At the RPBE//r2SCAN+rVV10 level, the reaction Mg(CH3)* + F* + Al(CH3)3(g) → Mg(CH3)2* + AlF(CH3)2(g) at a top Mg atom (originally bonded to 3 O and 3 F) on fluorinated MgO(111), with 13.1 F per nm² (cell area 1.22 nm²) (remark: not checked against measurements) shows a reaction energy of the ligand's uptake of 1.31 eV.
According to r2SCAN+rVV10, the reaction Mn(NMe2)* + Cl* + HNMe2(g) → Mn(NMe2)2* + HCl(g) at a top Mn atom (originally bonded to 5 Cl) on (10-14) facet of MnCl2 (cell area 1.58 nm²) (remark: not checked against measurements) has a reaction energy of the ligand's uptake of 1.19 eV.